Simulation summary

| Crystal | Space group | Method | Result |
|---|---|---|---|
| Cl8 I3 Sb1 | P-1 | r2SCAN+rVV10 | closest Sb–Cl contact distance 2.36 angstrom; closest I–Cl contact distance 2.37 angstrom; nearest-neighbour spacing d(I–I) 2.91 angstrom |
| Ca2 Cu1 Ga3 Ge4 | P-4m2 | r²SCAN | reflectivity at 450 nm 56 %; reflectivity at 550 nm 57 %; reflectivity at 633 nm 56 %; reflectivity at 650 nm 57 % |
| Co3 Fe4 O24 P6 | P-1 | r2SCAN+U | dE_g/dP -15.5 meV/GPa; theoretical band gap volume deformation potential 1.88 eV; theoretical V(∂E_g^dir/∂V) 1.96 eV; relative change in magnetic moment per unit volumetric strain, (dM/M)/(dV/V) 0.06; incompressibility K 121 GPa |
| Ba2CaPt4In3 | P-4m2 | r²SCAN | size of the Ca NMR quadrupolar coupling C_Q 2.93 MHz; highest ν_NQR(Ca) 0.627 MHz |